Crystal; System; Theory; Remark; Energy relative to the bulk rutile (P42/mnm) phase and free NH3 and H2O at 0 K [meV per cation]; Relative energy of the corresponding bulk phase (bulk rutile, P42/mnm, taken as zero) [meV per cation]
I41/amd TiO2 (anatase) as a freestanding (112) slab 6 cation layers thick; substitutional NH on O sites, 1 per side per 29 Å² cell; r²SCAN+rVV10; "not checked against measurements; these methods wrongly put other TiO2 phases below rutile"; 536.6; -4.3